1. Li on W's site in amorphous WN, mean over sites: r2SCAN meta-GGA (remark: a learned potential made the glass) Bader charge on the Li atom 0.88 e, Bader volume of Li 3.0 Å³, magnetic moment on Li 0.0 Bohr magnetons, shortest interatomic distance from Li 2.02 Å
2. gallium mononitride (space group P6_3mc, #186), interstitial lithium at a prismatic stacking fault lying in the (11-20) plane, shift vector 1/2[1-101], supercell charge +1: r2SCAN meta-GGA Q_Bader(Li), lowest-energy fault site 0.88 e, nearest-neighbor distance of Li at the most stable fault site 2.038 Å, net atomic charge of Li from Bader analysis, far from the fault 0.85 e, nearest-neighbor distance of Li far from the fault 1.945 Å